Bi2SeS2 (space group Pnma) was studied in DFT (PBEsol), where its S–neighbour distance averaged over the 3 closest atoms equals 2.806 Å.